Calculated properties

Mg3PdIn (space group C2/m), (100) surface, 10.2 Å film
functional: DFT (r2SCAN)
remark: doubtful
DOS within ~0.2 eV of E_F: 0.351 states/eV per atom

ordered NbTe₀.₂₅Se₀.₇₅S (space group No. 6)
functional: r2SCAN+D3(BJ)
remark: doubtful: it includes the strain energy of another functional's geometry
NbSeS–NbTeS mixing energy (R3m endmembers as reference): -2.518 meV per atom

(110)-oriented Al₃Co₂Fe surface (space group No. 123), film 6.0 angstroms in thickness
functional: GAM
DOS within ~0.2 eV of E_F: 0.832 states/eV per atom
spin polarization ratio near the Fermi energy: -36.40 %
maximum site-projected spin moment: 2.425 Bohr magnetons

Y3AsS2 (space group P-3m1), (11-20) surface, 5.9 Å film
functional: r2SCAN+SOC
remark: doubtful: it includes the strain energy of another functional's geometry
E_surf: 1.2 J/m^2

(101)-oriented CoCuSn₄ surface (space group No. 123), film 10.8 angstroms in thickness
functional: hybrid DFT (HSE06)
DOS within ~0.2 eV of E_F: 0.345 states/eV per atom

(112̄0)-oriented indium(III) sulfide surface (space group No. 167), film 13.1 angstroms in thickness
functional: HSE12s
ionization potential: 6.9 eV

Ni4Zn (space group I4/m)
functional: hybrid DFT (HSE06)
magnetization M: 0.5 μB per atom

(100)-oriented BaBr₃Rb surface (space group No. 59), film 9.8 angstroms in thickness
functional: hybrid DFT (HSE06)
average nearest-neighbor distance: 3.189 Å
slab thickness d between the centres of the outermost atoms: 8.939 Å
min. internuclear distance: 3.119 Å

Ge7Si4C (space group Cm), neutral Si-on-Ge antisite (site 5 of 7), 36-atom cell, from the pure elements
functional: PET-OMAD-S (machine-learned potential)
energy of formation: -0.1 eV

(110)-oriented Ag₂Al₂Sr surface (space group No. 129), film 6.6 angstroms in thickness
functional: HSE12s
remark: doubtful
DOS within ~0.2 eV of E_F: 0.434 states/eV per atom

zircon-type yttrium orthovanadate, Sc dopant on an Y site (Sc_Y), substitution level 1/6
functional: hybrid DFT (HSE06)
computed largest E_g near the Fermi energy: 4.513 eV
computed ε(lowest unoccupied) − ε(highest occupied): 4.513 eV
expt.: undoped YVO4 (I41/amd): optical gap 4.0 eV (approximate absorption edge)

silicon pyrophosphate (space group No. 14), neutral O vacancy (V_O) (site 3 of 4), supercell size: 40 atoms, reference: pure elements
functional: hybrid DFT (HSE06)
energy of formation: 4.5 eV

Ti2Pt3Zn2 (space group R-3m), Ga substituting for Zn, 1 in 8
functional: rev-vdW-DF2
remark: doubtful: it includes the strain energy of another functional's geometry
substitution energy: 0.0 eV

CHfNTi (space group No. 99), B dopant on a C site (B_C) (site 1 of 3), substitution level 1/12
functional: hybrid DFT (HSE06)
DOS within ~0.4 eV of E_F: 0.219 states/eV per atom

PdNi, (11-20) film, about 8 Å thick, with Pt for the outermost Pd
functional: DFT (r2SCAN)
work function φ: 4.9 eV

yttrium disulfide (space group No. 14)
functional: DFT-PBEsol
min. internuclear distance: 2.177 Å

(112̄0)-oriented ordered AlP₀.₄As₀.₄Sb₀.₂ surface (space group No. 160), film 8.0 angstroms in thickness
functional: revTPSS
remark: doubtful: it includes the strain energy of another functional's geometry
E_surf: 0.7 J/m^2

In₂Pt₅ (space group No. 66), neutral O in an interstitial position (Oᵢ), 28-atom simulation cell, Pt-rich chemical potentials
functional: DFT-PBEsol
energy of formation: -0.2 eV

MgPt5Ag2 (space group I4/mmm), (100) surface, 9.8 Å film
functional: vdW-DF3-opt1
DOS within ~0.2 eV of E_F: 0.760 states/eV per atom

ordered In₀.₈Al₀.₁Ga₀.₁P₀.₄Sb₀.₆ (space group No. 5)
functional: MACE-MPA-0 (machine-learned potential)
formation energy: -0.2 eV atom⁻¹

Ba₂CoMn₂NiP₄ (space group No. 21)
functional: r2SCAN+rVV10
formation energy: -0.9 eV atom⁻¹

Y5HfP6 (space group C2/m), (010) surface, 17.6 Å film
functional: TM
work function φ: 3.3 eV

OsV (space group No. 221), neutral vanadium vacancy (Vac_V), 32-atom simulation cell, Os-rich chemical potentials
functional: DFT-PBEsol
energy of formation: 1.0 eV

TiAuCu2 (space group Fm-3m)
functional: DFT (r2SCAN)
remark: doubtful
mean nearest-neighbour (NN) distance of gold for a coordination number of 12: 2.761 Å

CoCuNi₂ (space group No. 123)
functional: EAM (force field)
elastic modulus C44: 108.7 GPa
Poisson's ratio (Voigt–Reuss–Hill average): 0.300
polycrystalline longitudinal sound velocity: 5.403 km s⁻¹
transverse acoustic velocity v_T in polycrystalline form: 2.887 km s⁻¹
Debye temperature from elastic wave velocities: 429.3 K

Au₃Cu₂Zr₃ (space group No. 189)
functional: SG4
DOS within ~0.4 eV of E_F: 0.909 states/eV per atom

(100)-oriented GeSi₅VW₂ surface (space group No. 42), film 6.8 angstroms in thickness
functional: DFT (r2SCAN)
remark: doubtful
work function φ: 4.2 eV

Ta5Rh (space group P4/mmm), Sn substituting for Ta (site 2 of 3), 1 in 20
functional: AM05
remark: doubtful: it includes the strain energy of another functional's geometry
substitution energy: -0.2 eV

ScBr2I (space group C2/m), Y substituting for Sc, 1 in 8
functional: HSE06+D3(BJ)
substitution energy: -0.6 eV

ordered Hf₀.₅Zr₀.₅NbSn (space group No. 107), neutral Hf vacancy (V_Hf), supercell size: 30 atoms, reference: pure elements
functional: DFT (r2SCAN)
energy of formation: 2.8 eV

(010)-oriented C₃GeSi₄ surface (space group No. 31), film 11.5 angstroms in thickness
functional: DFT (r2SCAN)
E_surf: 1.3 J/m^2

NiAu3 (space group I4/mmm), Pd substituting for Au (site 3 of 3), 3.33% Pd
functional: DFT (r2SCAN)
remark: doubtful
DOS within ~0.4 eV of E_F: 0.775 states/eV per atom